First-principles data

Formula  Symmetry  System  Functional  Remark  Result
YRuIn5  P4/mmm, no. 123  -  PET-OMat-S (machine-learned potential)  -  minimum optical phonon frequency ω_min at the Γ point (imaginary modes negative) 65.52 cm^-1
Ba2HfOS3  Immm, no. 71  -  SevenNet-0 (machine-learned potential)  -  minimum optical phonon frequency ω_min at the Γ point (imaginary modes negative) 32.02 cm^-1
Sc4FePd2Zn  R-3m, no. 166  -  PBEsol  -  minimum optical phonon frequency ω_min at the Γ point (imaginary modes negative) 87.08 cm^-1
BaNiPb2  Cmcm, no. 63  -  r2SCAN  -  minimum optical phonon frequency ω_min at the Γ point (imaginary modes negative) 27.45 cm^-1
C2H2BClF3N  P-1, no. 2  under 1.5 GPa  r2SCAN+D3(BJ)  -  minimum optical phonon frequency ω_min at the Γ point (imaginary modes negative) 52.72 cm^-1
Mn2FeCo  Imm2, no. 44  -  MEAM (force field)  -  minimum optical phonon frequency ω_min at the Γ point (imaginary modes negative) 89.24 cm^-1
HgZn2S2Se  P3m1, no. 156  -  LDA  -  minimum optical phonon frequency ω_min at the Γ point (imaginary modes negative) 26.48 cm^-1
KrF3  P21/c, no. 14  under 1.5 GPa  PET-MAD-S 1.6+D3(BJ) (machine-learned potential)  -  minimum optical phonon frequency ω_min at the Γ point (imaginary modes negative) 32.53 cm^-1
Al4Ni3Ag  P-4m2, no. 115  -  EAM (force field)  -  minimum optical phonon frequency ω_min at the Γ point (imaginary modes negative) 107.0 cm^-1
WCd6  Fm-3m, no. 225  -  PET-OMAD-S (machine-learned potential)  -  minimum optical phonon frequency ω_min at the Γ point (imaginary modes negative) 37.29 cm^-1
Li2CN2  I4/mmm  -0.5% biaxial strain in the (001) plane  LDA  -  minimum optical phonon frequency ω_min at the Γ point (imaginary modes negative) 294.6 cm^-1; orientationally averaged electronic relative permittivity εr,∞ 2.844; mean long-wavelength refractive index 1.687; signed birefringence (nε − nω) 0.464
Sr2Fe3O3S2  Pbam  -  PET-OMat-S (machine-learned potential)  doubtful: it relaxed to a cell whose proportions differ from the given one's by over 8%  minimum optical phonon frequency ω_min at the Γ point (imaginary modes negative) 60.75 cm^-1
HfPd2In  P4/mmm, no. 123  +1.6% (001) biaxial strain  HSE06  -  minimum optical phonon frequency ω_min at the Γ point (imaginary modes negative) 79.94 cm^-1
GdMgAsO  P4/nmm, no. 129  -  MACE-MPA-0 (machine-learned potential)  -  minimum optical phonon frequency ω_min at the Γ point (imaginary modes negative) 13.26 cm^-1
BaRu2SiP  I4mm, no. 107  -  HSE06  -  minimum optical phonon frequency ω_min at the Γ point (imaginary modes negative) 95.59 cm^-1
CdGeTeO6  P312, no. 149  -  PBEsol  -  minimum optical phonon frequency ω_min at the Γ point (imaginary modes negative) 123.8 cm^-1; orientationally averaged electronic relative permittivity εr,∞ 4.181; mean long-wavelength refractive index 2.045; signed birefringence (nε − nω) -0.151
PdTl2F6  P-3m1  -  PET-MAD-S 1.6 (machine-learned potential)  -  minimum optical phonon frequency ω_min at the Γ point (imaginary modes negative) 40.40 cm^-1
MnCr5  Cmmm  -  PET-OMat-S (machine-learned potential)  -  minimum optical phonon frequency ω_min at the Γ point (imaginary modes negative) 115.3 cm^-1
antiperovskite La3InN  Pm-3m, no. 221  +4.5% (001) biaxial strain, out-of-plane dimension fixed  r2SCAN  -  minimum optical phonon frequency ω_min at the Γ point (imaginary modes negative) 65.50 cm^-1
ordered Ga0.5Al0.5As  P3m1, no. 156  cell parameters taken from GaAlP2  PBEsol  -  minimum optical phonon frequency ω_min at the Γ point (imaginary modes negative) 35.57 cm^-1
BaPd3O4  Cmmm  -  PET-OMat-S (machine-learned potential)  -  minimum optical phonon frequency ω_min at the Γ point (imaginary modes negative) -138.8 cm^-1
K2ScRuO6  Fm-3m, no. 225  -  MACE-MPA-0 (machine-learned potential)  -  minimum optical phonon frequency ω_min at the Γ point (imaginary modes negative) 139.2 cm^-1
Y3CoInS7  P63, no. 173  -  SevenNet-0 (machine-learned potential)  -  minimum optical phonon frequency ω_min at the Γ point (imaginary modes negative) 53.46 cm^-1
K2HgSiSe4  I-42m  -  MACE-MPA-0+D3(BJ) (machine-learned potential)  -  minimum optical phonon frequency ω_min at the Γ point (imaginary modes negative) 29.90 cm^-1
Cu3AgPd5  I-4m2, no. 119  -  PET-OMAD-S (machine-learned potential)  -  minimum optical phonon frequency ω_min at the Γ point (imaginary modes negative) 51.16 cm^-1
Ge3H10Cl2N2O4  P-1, no. 2  -  rVV10  -  minimum optical phonon frequency ω_min at the Γ point (imaginary modes negative) 34.19 cm^-1
Ta2Ni2Zn3  C2/m, no. 12  -  MACE-MPA-0 (machine-learned potential)  -  minimum optical phonon frequency ω_min at the Γ point (imaginary modes negative) 81.46 cm^-1
AsSeF  P63mc, no. 186  -  WC  -  minimum optical phonon frequency ω_min at the Γ point (imaginary modes negative) 22.90 cm^-1
La3Pd4Ga4  Immm, no. 71  -  PBEsol  -  minimum optical phonon frequency ω_min at the Γ point (imaginary modes negative) 36.67 cm^-1
CoPdNi  Imm2  -  MACE-MPA-0 (machine-learned potential)  -  minimum optical phonon frequency ω_min at the Γ point (imaginary modes negative) 137.2 cm^-1
ordered Hf0.5Zr0.5Ni4As2  Cmmm, no. 65  -  MACE-MPA-0 (machine-learned potential)  -  minimum optical phonon frequency ω_min at the Γ point (imaginary modes negative) 77.55 cm^-1
SnSi4C5  P3m1  -  GFN1-xTB (tight binding)  -  minimum optical phonon frequency ω_min at the Γ point (imaginary modes negative) 87.96 cm^-1